Simulation summary

CdTe2 [Pa-3], (201) face by r²SCAN (remark: perhaps lowered by a distortion) => γ_surf 0.28 J m⁻²